First-principles data

(2×1) Si(100) with one hydrogen atom chemisorbed on each atom of the surface dimers, etch step H2O2(g) → H2O (near the surface, with no covalent bond to it) + O (on the site's neighbour Si and a further Si), with the surface's Si-Si and P-Si parted (the first reaction of H2O2 near the Si-Si back bond of (*Si)2(*SiH)SiH; doped with P; P in place of a subsurface Si, two bonds from the site), 1.18 nm² slab model
functional: r²SCAN+rVV10
remark: not checked against measurements; a state is metallic, and so sensitive to the k-mesh
adsorption energy ΔE_ads of the unreacted species (more negative = more strongly bound): -0.33 eV

alpha-cristobalite SiO₂ (101) surface, single silanol coverage 4.9 /nm², reaction O-ZnMe* + H → O-Zn* + CH4 (ligand's removal by a hydrogen atom; following O-H* + ZnMe2 → O-ZnMe* + CH4; the grafted Zn is bonded to one O of the surface), lateral cell area of 1.63 nm²
functional: RPBE//r²SCAN+rVV10
remark: not checked against measurements
E_ads of the unreacted molecule (negative = bound): 0.04 eV
ΔE_rxn from the separated reactants to the separated products: -1.61 eV
reaction energy excluding product desorption (separated reactants to adsorbed products): -1.47 eV
product desorption energy: -0.14 eV

Ge(100) (2×1) dimer surface, one OH and one H per dimer, OH on the same-side atom of successive dimers, reaction O-H* + Zr(NMe2)4 → O-Zr(NMe2)3* + HNMe2 (first ligand exchange), lateral cell area of 1.28 nm²
functional: r²SCAN+rVV10
remark: not checked against measurements
E_ads of the unreacted molecule (negative = bound): -1.35 eV
ΔE_rxn from the separated reactants to the separated products: -1.31 eV
energy of reaction from isolated reactants to isolated products, at the best site identified: -1.50 eV
reaction energy excluding product desorption (separated reactants to adsorbed products): -2.27 eV
product desorption energy: 0.96 eV

β-Si₃N₄(0001) surface with 6.0 NH₂ groups and 6.0 NH groups per nm², etch step (*N)2(*NH)Si(SH) + HF(g) → (*N)2(*NH)SiF + H2S(g) (HF replacing SH), 1.50 nm² slab model
functional: HSE06-D3(BJ)//r²SCAN+rVV10
remark: not checked against measurements
adsorption energy ΔE_ads of the unreacted species (more negative = more strongly bound): -0.68 eV

hydroxylated wurtzite ZnO(0001), with 5.6 bridging OH per nm², reaction O-Sn(OMe)3* + H2O → O-Sn(OH)(OMe)2* + MeOH (co-reactant's ligand exchange; following O-H* + Sn(OMe)4 → O-Sn(OMe)3* + MeOH; the grafted Sn is bonded to one O and one OH of the surface), 1.08 nm² cell
functional: HSE06-D3(BJ)//r²SCAN+rVV10
remark: not checked against measurements; the polar slab has an unscreened field
E_ads of the unreacted molecule (negative = bound): -1.23 eV
ΔE_rxn from the separated reactants to the separated products: -0.03 eV
reaction energy excluding product desorption (separated reactants to adsorbed products): -0.59 eV
product desorption energy: 0.56 eV

surface-fluorinated monoclinic HfO₂(-111) (F coverage: 18.3 atoms/nm²), ligand transfer F* + CH3COOH → CH3COO* + HF, which hands CH3COO to a top Hf atom (originally bonded to 5 F and 3 O), A = 1.31 nm² per surface cell
functional: ωB97M-V//r²SCAN+rVV10
remark: not checked against measurements; the starting site has a lower form; the surface is metastable, as it has a lower form
adsorption energy E_ads prior to reaction, with negative values for exothermic adsorption: -1.49 eV

bare monoclinic ZrO2(001), etch step SOCl2(g) → Cl (on 2 Zr) + SOCl (on 1 O and 2 Zr), with the surface's Zr-O parted (SOCl2 breaking its S-Cl bond), 1.07 nm² cell
functional: RPBE//r²SCAN+rVV10
remark: not checked against measurements; the surface is metastable, as it has a lower form
adsorption energy E_ads prior to reaction, with negative values for exothermic adsorption: 0.00 eV
energy of reaction, separated reactants to product: -1.36 eV

chlorinated α-Al2O3(0001), with 5.1 terminal Cl and 5.1 bridging OH per nm², reaction O-H* + Zr(NMe2)4 → O-Zr(NMe2)3* + HNMe2 (first ligand exchange), 1.37 nm² cell
functional: r²SCAN+rVV10
remark: not checked against measurements
E_ads of the unreacted molecule (negative = bound): -1.34 eV
energy of reaction from isolated reactants to isolated products, at the best site identified: -1.06 eV
reaction energy excluding product desorption (separated reactants to adsorbed products): 0.79 eV

TiN(100) clean surface, reaction W(NtBu)2(NMe2)2 → W(NtBu)2(NMe2)* + NMe2* (dissociative adsorption), lateral cell area of 1.16 nm²
functional: r²SCAN+rVV10
remark: not checked against measurements
E_ads of the unreacted molecule (negative = bound): -3.33 eV
product energy referenced to the separated reactants: -2.58 eV
reaction energy for the lowest-energy site found, from separated reactants to product: -3.46 eV

LiF surface with (100) orientation, ligand transfer F* + CH3OH → OCH3* + HF, which hands OCH3 to a top Li atom (originally bonded to 5 F), A = 1.18 nm² per surface cell
functional: RPBE//r²SCAN+rVV10
remark: not checked against measurements
adsorption energy E_ads prior to reaction, with negative values for exothermic adsorption: -0.02 eV
ΔE_rxn (separated reactants → separated products): 1.27 eV
E(adsorbed products) − E(separated reactants): 1.13 eV
E_des of the gaseous product: 0.14 eV

pristine GaAs(110), etch step CH2F2(g) → CH2F (on 1 As) + F (on 1 Ga) (CH2F2 breaking its C-F bond), 1.35 nm² slab model
functional: RPBE//r²SCAN+rVV10
remark: not checked against measurements
adsorption energy ΔE_ads of the unreacted species (more negative = more strongly bound): 0.12 eV
relative energy of the product (separated reactants = 0): -0.36 eV

otherwise H-covered 3C-SiC(001)-2×1, reaction SiH3Cl(g) → SiH3* + Cl* (dissociative adsorption) at the two atoms of one dimer (bare Si and bare Si), 1.52 nm² cell
functional: RPBE//r²SCAN+rVV10
remark: not checked against measurements
E_ads of the unreacted molecule (negative = bound): 0.12 eV
product energy referenced to the separated reactants: -2.04 eV